Computed values

WC predicts that MnTiF6 in Fm-3m, cubic (remark: without LO-TO splitting) has a highest phonon wavenumber at q = 0 (without LO–TO splitting) of 622 cm-1. DFT-PBEsol gives Sr2Hg2InGa5 in C2, monoclinic (remark: without LO-TO splitting) a highest phonon wavenumber at q = 0 (without LO–TO splitting) of 206 cm-1. DFT-PBEsol predicts that RuPb2 in P4/mmm, tetragonal (remark: without LO-TO splitting) has a highest phonon wavenumber at q = 0 (without LO–TO splitting) of 145 cm-1. MACE-MPA-0 (machine-learned potential) gives Ti2V4MoWGe4 in Cm (remark: without LO-TO splitting) a highest phonon wavenumber at q = 0 (without LO–TO splitting) of 225 cm-1. SevenNet-l3i5+D3(BJ) (machine-learned potential) gives ordered Al0.5Ga0.5Te in Cm, monoclinic (remark: without LO-TO splitting) a highest phonon wavenumber at q = 0 (without LO–TO splitting) of 354 cm-1. PET-OMat-S (machine-learned potential) gives Cr5AlSi4 in P4/mmm, tetragonal (remark: without LO-TO splitting) a highest phonon wavenumber at q = 0 (without LO–TO splitting) of 321 cm-1. BLYP predicts that Ti3Mg in Pm-3m, cubic (remark: without LO-TO splitting) has a highest phonon wavenumber at q = 0 (without LO–TO splitting) of 288 cm-1. DFT-HSE06 predicts that Sc4InC2Pb in P-6m2 (remark: without LO-TO splitting) has a highest phonon wavenumber at q = 0 (without LO–TO splitting) of 572 cm-1. PET-OMAD-S+D3(BJ) (machine-learned potential) gives C20H8N2S4 in P21 (at 6 GPa) (remark: without LO-TO splitting) a highest phonon wavenumber at q = 0 (without LO–TO splitting) of 3200 cm-1. DFT-PBEsol predicts that Pb3Zn3S4Te2 in P3m1, trigonal (remark: without LO-TO splitting) has a highest phonon wavenumber at q = 0 (without LO–TO splitting) of 299 cm-1. PET-OMAD-S (machine-learned potential) predicts that TaMoAsBi in Imm2 (remark: doubtful: it relaxed to a cell whose proportions differ from the given one's by over 8%; without LO-TO splitting) has a highest phonon wavenumber at q = 0 (without LO–TO splitting) of 262 cm-1. DFT-PBEsol gives BaZnBiH in P3m1, trigonal (remark: without LO-TO splitting) a highest phonon wavenumber at q = 0 (without LO–TO splitting) of 1212 cm-1. SevenNet-0 (machine-learned potential) gives Cu2ZnZrSe4 in I-42m (remark: without LO-TO splitting) a highest phonon wavenumber at q = 0 (without LO–TO splitting) of 234 cm-1. SevenNet-0 (machine-learned potential) gives CsScHgF6 in P312, trigonal (remark: without LO-TO splitting) a highest phonon wavenumber at q = 0 (without LO–TO splitting) of 439 cm-1. SevenNet-0 (machine-learned potential) predicts that Ta4Al23 in P6_3/mmc, hexagonal (remark: without LO-TO splitting) has a highest phonon wavenumber at q = 0 (without LO–TO splitting) of 394 cm-1. MACE-MPA-0 (machine-learned potential) predicts that Nb4Ta3Mo2 in P-3m1, trigonal (remark: without LO-TO splitting) has a highest phonon wavenumber at q = 0 (without LO–TO splitting) of 212 cm-1. PET-OMat-S (machine-learned potential) gives NiAl2S4 in C2/m (remark: not the ground state; without LO-TO splitting) a highest phonon wavenumber at q = 0 (without LO–TO splitting) of 399 cm-1. vdW-DF3-opt1 predicts that CSe2 in P42/mnm (at 2 GPa) (remark: without LO-TO splitting) has a highest phonon wavenumber at q = 0 (without LO–TO splitting) of 1277 cm-1. optPBE-vdW gives CaCu2AsSb in P3m1 (remark: without LO-TO splitting) a highest phonon wavenumber at q = 0 (without LO–TO splitting) of 233 cm-1. DFT-PBEsol predicts that CaInZnSi2 in I-4m2, tetragonal (remark: without LO-TO splitting) has a highest phonon wavenumber at q = 0 (without LO–TO splitting) of 434 cm-1. PET-OMAD-S (machine-learned potential) gives ordered YP0.8Sb0.2 in R-3m, rhombohedral (remark: without LO-TO splitting) a highest phonon wavenumber at q = 0 (without LO–TO splitting) of 309 cm-1. AM05 predicts that Rb2SI4 in I4/mmm (remark: without LO-TO splitting) has a highest phonon wavenumber at q = 0 (without LO–TO splitting) of 202 cm-1. DFT-PBEsol predicts that ReRuFeAl in F-43m, cubic (remark: without LO-TO splitting) has a highest phonon wavenumber at q = 0 (without LO–TO splitting) of 326 cm-1. DFT-PBEsol predicts that Rb3CoH6 in Fm-3m, cubic (remark: without LO-TO splitting) has a highest phonon wavenumber at q = 0 (without LO–TO splitting) of 1837 cm-1. DFT-PBEsol predicts that CdCN2 in I-42d (remark: without LO-TO splitting) has a highest phonon wavenumber at q = 0 (without LO–TO splitting) of 2086 cm-1. DFT-PBEsol gives Co5Pt6 in Immm (remark: without LO-TO splitting) a highest phonon wavenumber at q = 0 (without LO–TO splitting) of 280 cm-1. SevenNet-l3i5 (machine-learned potential) gives Sr2Ag2TiSe5 in C2/m, monoclinic (remark: without LO-TO splitting) a highest phonon wavenumber at q = 0 (without LO–TO splitting) of 199 cm-1. DFT-PBEsol gives C3H9Br2IO in C2/c, monoclinic (remark: without LO-TO splitting) a highest phonon wavenumber at q = 0 (without LO–TO splitting) of 3097 cm-1. DFT-PBEsol predicts that FeIr4Mg3 in P4/mmm, tetragonal (remark: without LO-TO splitting) has a highest phonon wavenumber at q = 0 (without LO–TO splitting) of 379 cm-1. SevenNet-l3i5 (machine-learned potential) gives Na2SrMnP2O8 in P-3m1 (remark: without LO-TO splitting) a highest phonon wavenumber at q = 0 (without LO–TO splitting) of 1080 cm-1. PET-OMat-S (machine-learned potential) predicts that Ir2Rh4Al3Ge3 in Pmmm, orthorhombic (remark: without LO-TO splitting) has a highest phonon wavenumber at q = 0 (without LO–TO splitting) of 323 cm-1. DFT-PBEsol predicts that Ba2ScNbO6 in Amm2, orthorhombic (under biaxial strain of -3% in the (010) plane) (remark: without LO-TO splitting) has a highest phonon wavenumber at q = 0 (without LO–TO splitting) of 816 cm-1.